Simulation summary

gas-phase dissociation AlMe(OiPr) → AlMe + OiPr | ωB97M-V//ωB97X-D3(BJ) (remark: not checked against measurements) | ΔE_diss(0 K): 3.27 eV
reaction GaCl2Br(g) → GaClBr(g) + Cl(g) | B2GP-PLYP-D3(BJ)//ωB97X-D3(BJ) (remark: not checked against measurements) | ΔE_diss(0 K): 4.05 eV
gas-phase dissociation SiF(OEt) → SiF + OEt | r²SCAN-D4//ωB97X-D3(BJ) (remark: not checked against measurements; a structure keeps a stray imaginary mode) | ΔE_diss(0 K): 4.72 eV
gas-phase dissociation SeH(OEt) → Se(OEt) + H | ωB97M-V//ωB97X-D3(BJ) (remark: not checked against measurements) | ΔE_diss(0 K): 2.93 eV
the gas-phase dissociation TaCl2(NMe2) → TaCl2 + NMe2 | B2GP-PLYP-D3(BJ)//ωB97X-D3(BJ) (remark: not checked against measurements; a ground state's spin is unsure) | ΔE_diss(0 K): 4.17 eV
gas-phase dissociation InEt(hmds) → In(hmds) + C2H5, hmds: bis(trimethylsilyl)amido | B2GP-PLYP-D3(BJ)//ωB97X-D3(BJ) (remark: not checked against measurements) | ΔE_diss(0 K): 0.43 eV
gas-phase dissociation ZnH(vinyl) → ZnH + C2H3 | r²SCAN-D4//ωB97X-D3(BJ) (remark: not checked against measurements) | ΔE_diss(0 K): 3.21 eV
CH2FCF2 → CF2 + CH2F (gas phase), parent molecule: 1,1,2-trifluoroethyl radical | r²SCAN-D4//ωB97X-D3(BJ) (remark: not checked against measurements) | ΔE_diss(0 K): 2.56 eV
the gas-phase dissociation ReS → Re + S | CCSD(T)//ωB97X-D3(BJ) (remark: not checked against measurements; a ground state's spin is unsure) | ΔE_diss(0 K): 3.58 eV
reaction GaHI2(g) → GaI2(g) + H(g) | PBE0-D3(BJ)//ωB97X-D3(BJ) (remark: not checked against measurements) | ΔE_diss(0 K): 2.89 eV
AlCl2(OH2) → AlCl2 + H2O (gas phase) | CCSD(T)//ωB97X-D3(BJ) (remark: not checked against measurements) | ΔE_diss(0 K): 0.82 eV
gas-phase dissociation HCOOMe → CH2OCHO + H, parent molecule: methyl formate | r²SCAN-D4//ωB97X-D3(BJ) (remark: not checked against measurements) | ΔE_diss(0 K): 3.97 eV